Calculated properties

| Crystal | Symmetry | System | Method | RPBE energy relative to the mixture of competing phases [meV/atom] |
|---|---|---|---|---|
| NiZnGe | F-43m | compare: mixture | RPBE against the same mixture | 50 |